DFT results

two-component LDA, unrelaxed run on Na2BeGeO4 (space group I-4, No. 82), vacancy: Na1 finished: positron lifetime with Na1 missing = 229 ps